| Crystal | Case | Theory | Remark | Result |
|---|---|---|---|---|
| polar orthorhombic (Pca21) HfO2 with Y on 6.25% of the cation sites, Ce on 3.12% of the cation sites and compensating vacancies on 1.56% of the O sites | stress-free, one quasi-random Hf29Y2CeO63 cell, uniform polarization reversal with the polar and spacer layers swapping roles | HSE06 on r2SCAN+rVV10 geometries | another path to the same state is lower | calculated VBM–CBM gap (at the transition state) 3.73 eV |
| an antiparallel bilayer of PtSe2 on ZrS2 in AbC AcB stacking | sites lettered from the bottom, anions in capitals, strained to a common lattice | HSE06 on r2SCAN+rVV10 geometries | not checked against measurements | calculated VBM–CBM gap 0.97 eV |
| Mg-substituted polar orthorhombic Hf0.5Zr0.5O2 with Mg on 3.12% of cation sites and 1.56% of the O sites vacant to compensate it | (111) film at -3% biaxial strain, one quasi-random Zr16Hf15MgO63 cell | LDA | not checked against measurements | calculated VBM–CBM gap (counting any defect levels) 3.69 eV |
| titanium-doped HfO2, monoclinic P21/c polymorph, 6.25% cation-site doping | clamped to the polar phase's (111) plane at -1% biaxial strain, in its own lowest orientation, one quasi-random Hf30Ti2O64 cell | r2SCAN+rVV10 | not checked against measurements; the monoclinic phase is strongly distorted | calculated VBM–CBM gap (counting any defect levels) 3.66 eV |